First-principles data

formula & space group & system & method & remark & Franck–Condon shift for hole capture at charge +1 [eV] \\
\hline
diarsenic triselenide & C2/m, #12 & nickel interstitial (Ni_{i}) & DFT-HSE06 & a lower state may be missing; unreliable, as a larger cell changes the relaxation energy greatly; this method missed its lab check on levels & 0.59 \\